DFT results

Within r2SCAN meta-GGA, hexagonal NaSb3F10 (space group P63) is found to have an electron mass (in the ab plane) of 2.2 m_e and an electron mass (along c) of 3.1 m_e.
Ba3GaS4Cl (space group Pnma) was studied in r2SCAN+rVV10, where its electron mass (along b) equals 0.70 m_e, its electron mass (along c) equals 0.76 m_e and its electron mass (along a) equals 0.78 m_e.